Calculated properties

[DD-PBE0 on HSE06 geometries] rutile tin dioxide, Ta_Sn–Zn_Sn pair, charge +1, spin 1, about C1 symmetry, nucleus: Sn with 6 O at 2.01 to 2.15 Å, 2.15 Å from the atom with the most spin, mean of 2 alike (remark: the isotropic part lacks core polarization): ¹¹⁹Sn isotropic hyperfine parameter = 68.8 MHz, axial component b of the tin-119 hyperfine tensor (A∥ = A_iso + 2b) = 2.89 MHz